DFT results

tetragonal SrRhPdSn2 [P4/nmm] | r2SCAN | ρλ along the worst axis 33.6 ×10⁻¹⁶ Ω m²
tetragonal SrMnCoAs2 [I-4m2] | r2SCAN | average volume of strontium atoms by Bader partitioning 19.6 Å3 | average volume of manganese atoms by Bader partitioning 12.8 Å3 | average volume of cobalt atoms by Bader partitioning 14.1 Å3 | average volume of arsenic atoms by Bader partitioning 27.8 Å3
monoclinic ordered Cs1.5Na0.5AuAs [Pm] | HSE06 | calculated band-gap energy 1.31 eV
tetragonal La2Pd3InGa4 [P-4m2] | r2SCAN | La 5d partial density of states at the Fermi level per eV per La atom 0.78 | La 4f partial density of states at the Fermi level per eV per La atom 0.080 | Pd 4d partial density of states at the Fermi level per eV per Pd atom 0.22 | In 5s partial density of states at the Fermi level per eV per In atom 0.014 | In 5p partial density of states at the Fermi level per eV per In atom 0.25 | Ga 4s partial density of states at the Fermi level per eV per Ga atom 0.032
tetragonal ordered RhIn0.75Ga0.25 [P4/mmm] | r2SCAN | shortest Rh–Ga bond length 2.61 Å | shortest Rh–In bond length 2.76 Å
tetragonal BaRhPtSn2 [P4/nmm] | r2SCAN | magnetization 0.011 T | spin polarization at the Fermi level 15 %
tetragonal Ca2MgSn [P4/mmm] | r2SCAN | N(EF) 0.30 per eV per atom
monoclinic MgIn2Sn6 [C2/m] | r2SCAN | real part ε1 of the complex permittivity for 633 nm light 15 | imaginary dielectric function ε2(633 nm) 17
triclinic SrOsF6 [P-1] | r2SCAN shifted to the HSE06 gap | calculated absorption onset relative to the band gap 1.35 eV | direct-transition absorption onset at α = 10 × 10⁴ cm⁻¹ 6.56 eV | direct absorption coefficient at 589 nm 0.00 per μm | ideal PCE at 0.5 μm absorber thickness (direct transitions only) 1.5 %
orthorhombic Nb14RhGa [Cmmm] | r2SCAN | shortest Nb–Rh bond length 2.77 Å | closest Nb–Nb contact distance 2.78 Å | shortest Nb–Ga bond length 2.83 Å
hexagonal CoZn15 [P-6m2] | r2SCAN | cobalt 3d occupation number per atom 8.1 | occupied Co 3d band center relative to the Fermi level -1.74 eV | zinc 3d occupation number per atom 10 | occupied Zn 3d band center relative to the Fermi level -8.07 eV
orthorhombic Cr3CN [Cmcm] | r2SCAN | average volume per atom 9.5 Å³ per atom
triclinic RbBrCl4 [P-1] | r2SCAN+rVV10 | electron density-of-states effective mass 4.1 m_e | CB effective density of states at room temperature 2.1e+20 cm⁻³ | gap to the next-higher conduction band 0.28 eV | hole effective mass mp* 7.8 m_e | hole DOS effective mass 11 m_e | VB effective density of states at room temperature 9.4e+20 cm⁻³
triclinic C10H11NO4S [P-1] | r2SCAN+rVV10 | energy spacing of the two uppermost valence bands 0.14 eV
trigonal AgV2AsO8 [P-3m1] | r2SCAN | average QTAIM charge of Ag 0.79 e | average QTAIM charge of V 2.29 e | average QTAIM charge of As 3.06 e | average QTAIM charge of O -1.05 e
monoclinic Y6AsN2S2 [C2/m] | r2SCAN | principal component of the electric field gradient at the arsenic site 4.87 ×10²¹ V/m² | electric field gradient asymmetry η at the arsenic nucleus 0.67 | magnitude of the As quadrupole coupling constant 36.6 MHz | highest-frequency As NQR line 19.6 MHz | principal component of the electric field gradient at the nitrogen site -0.60 ×10²¹ V/m² | electric field gradient asymmetry η at the nitrogen nucleus 0.26
monoclinic La2Co3Al9 [C2/c] | r2SCAN | free-carrier plasma frequency 2.51 eV | √⟨v_F²⟩ 2.85 ×10⁵ m/s | figure of merit ρ0λ 24.3 ×10⁻¹⁶ Ω m² | minimum plasma energy ħω_p 1.69 eV | maximum Drude plasma frequency 2.99 eV | ρλ along the most favorable axis 18.0 ×10⁻¹⁶ Ω m²
orthorhombic Hf2TiIn3 [Cmmm] | r2SCAN | heat of formation -0.26 eV per atom
ScMg2Ir2 [Cmmm] | r2SCAN | Sc 3d partial density of states at the Fermi level per eV per Sc atom 0.27 | Ir 5d partial density of states at the Fermi level per eV per Ir atom 0.17
orthorhombic Ba4SbS2 [Cmcm] | r2SCAN+rVV10 | G 17.5 GPa | Young modulus 44.6 GPa | Poisson's coefficient ν 0.28 | D_calc 4.55 g/cc | hydrostatic bulk modulus 33.1 GPa | Ranganathan–Ostoja-Starzewski anisotropy index 0.68
monoclinic Rb3Ca2PuO6 [C2/m] | r2SCAN+U | calculated minimum vertical gap between the valence and conduction bands 1.96 eV | calculated E_gap with SO coupling 1.95 eV
orthorhombic C4H7AsO2S2 [Fdd2] | r2SCAN+rVV10 | calculated minimum vertical gap between the valence and conduction bands 3.58 eV
monoclinic Mg17GaAl11 [Cm] | r2SCAN | ρλ along the worst axis 20.1 ×10⁻¹⁶ Ω m²
tetragonal Sr8As5I [I-4] | r2SCAN+rVV10 | heat of formation -1.47 eV per atom